Calculated properties

[DFT (r2SCAN)] titanium niobium nitride (Ti2NbN3) (Immm): optical dielectric constant (real part, 633 nm) = -16, ε2 at 633 nm = 4.7
[DFT (r2SCAN)] thallium magnesium fluoride (TlMgF5) (C2/c): Vzz at the Tl nucleus = -23.6 ×10²¹ V/m², Tl quadrupolar asymmetry parameter ηQ = 0.14, Vzz at the Mg nucleus = -0.77 ×10²¹ V/m², Mg quadrupolar asymmetry parameter ηQ = 0.77, Mg quadrupolar coupling magnitude = 3.69 MHz, highest-frequency Mg NQR line = 1.01 MHz
[r2SCAN+rVV10] Ba8RhPt3 intermetallic (R-3m): interband ε2 averaged over 800–2500 nm = 17
[DFT (r2SCAN)] ZrAuGe (Pnma): unscreened plasma frequency = 2.95 eV, square root of the mean-square Fermi velocity = 3.89 ×10⁵ m/s, ρλ = 22.7 ×10⁻¹⁶ Ω m², minimum unscreened plasma frequency = 2.55 eV, highest plasma frequency ωp in any direction = 3.46 eV, ρλ product along the best axis = 16.4 ×10⁻¹⁶ Ω m²
[r2SCAN+rVV10 shifted to the HSE06 gap] BaCdGeS4 (Fdd2): long-wavelength limit of the optical refractive index n∞ = 2.21, electronic dielectric constant = 4.88, RI at 589 nm = 2.30, optical anisotropy Δn in the long-wavelength limit = 0.113, birefringence (λ = 589 nm) = 0.133, Abbe number Vd = 19
[r2SCAN+rVV10 shifted to the HSE06 gap] C12H9O3PSe (R3c): refractive index perpendicular to the c axis at 589 nm = 1.90, nc(589 nm) = 1.88
[DFT (r2SCAN)] NbVIr6 intermetallic (P-6m2): ρλ product along the least favorable axis = 15.2 ×10⁻¹⁶ Ω m²
[DFT (r2SCAN)] Fe14RuIr intermetallic (Cmmm): Fe 3d PDOS per atom integrated over occupied states = 6.7, occupied Fe 3d band centre relative to EF = -2.45 eV, Ru 4d PDOS per atom integrated over occupied states = 7.5, occupied Ru 4d band centre relative to EF = -2.60 eV, Ir 5d PDOS per atom integrated over occupied states = 8.1, occupied Ir 5d band centre relative to EF = -3.41 eV
[r2SCAN+rVV10] C12H12CoN8 (P21/c): first-order pressure coefficient of the electronic gap = 11.3 meV/GPa, calculated change in band gap per unit volumetric strain = -0.22 eV, calculated direct-gap volume deformation potential aV = -0.38 eV, log-log slope of magnetic moment versus volume = -0.02, bulk modulus −V(∂P/∂V) = 19.9 GPa
[DFT (r2SCAN)] Ba3In2OsO9 (Immm): absolute local spin moment on Os including SOC = 0.83 μB, spin contribution to the total magnetic moment with SOC = 1.91 μB per formula unit
[DFT (r2SCAN)] Ca2MgZn intermetallic (P4/mmm): mean atoms-in-molecules (AIM) basin volume for Ca = 17.0 Å3, mean atoms-in-molecules (AIM) basin volume for Mg = 36.5 Å3, mean atoms-in-molecules (AIM) basin volume for Zn = 40.4 Å3
[r2SCAN+rVV10] BaFK2Sb (P4/mmm): Bader partial charge averaged over K sites = 0.76 e, Bader partial charge averaged over Ba sites = 1.35 e, Bader partial charge averaged over Sb sites = -1.99 e, Bader partial charge averaged over F sites = -0.87 e
[DFT (r2SCAN)] platinum silicide (Pt2Si3) (Pnma): reflectance at 450 nm = 42 %, reflectance at 550 nm = 50 %, reflectance at 633 nm = 50 %, reflectance at 650 nm = 49 %
[DFT (r2SCAN)] BaSn2F6 (C2/c): mean atoms-in-molecules (AIM) basin volume for Ba = 24.4 Å3, mean atoms-in-molecules (AIM) basin volume for Sn = 25.6 Å3, mean atoms-in-molecules (AIM) basin volume for F = 14.9 Å3
[r2SCAN+rVV10 shifted to the HSE06 gap] C14H20N2O2S (P21): E_onset (direct absorption, α = 1/μm) = 5.07 eV, calculated excess of the optical onset over the energy gap = 0.05 eV, E_onset (direct absorption, α = 10/μm) = 5.16 eV, α_dir(589 nm) = 0.00 per μm, ideal solar cell efficiency for a 0.5 μm thick absorber with direct absorption only = 0.0 %
[DFT (r2SCAN)] O6SrTeV (P312): electron band mass = 16.00 m_0
[DFT (r2SCAN)] MgHg intermetallic (Pm-3m): formation energy = -0.23 eV/atom [lab value: formation enthalpy = -56.3 kJ/mol for MgHg, or -0.292 eV/atom (298 K, Knudsen effusion mass spectrometry)]
[DFT (r2SCAN)] Mn2Pd3Pt2 intermetallic (C2/m): density of states at the Fermi level = 0.81 per eV per atom
[hybrid DFT (HSE06)] Na3O6Pu (P21/c): calculated smallest valence-to-conduction band separation at the same k-point = 2.55 eV
[r2SCAN+U] MgTaMoO6 (P42nm): mean atoms-in-molecules (AIM) basin volume for Mg = 4.7 Å3, mean atoms-in-molecules (AIM) basin volume for Ta = 9.0 Å3, mean atoms-in-molecules (AIM) basin volume for Mo = 9.4 Å3, mean atoms-in-molecules (AIM) basin volume for O = 13.0 Å3
[DFT (r2SCAN)] copper germanide (Cu10Ge3) (P63/m): L* (CIELAB colour) = 84, CIE 1976 a* coordinate = 3, CIELAB yellow-blue coordinate b* = 8, CIE 1976 a,b chroma = 8
[DFT (r2SCAN)] BaMg4 intermetallic (I4/mmm): nearest-neighbour spacing d(Mg–Mg) = 2.90 Å, shortest Ba–Mg bond length = 3.56 Å
[DFT (r2SCAN)] francium europium fluoride (FrEuF3) (Pm-3m), 151Eu Mössbauer spectrum: Eu isomer shift δ (vs. EuF3) = -14.0 mm/s, Eu quadrupole interaction eQV_zz = 0.00 mm/s
[DFT (r2SCAN)] Mg3Ti2O7 (Cmc21): mean atomic volume = 10.1 Å³ per atom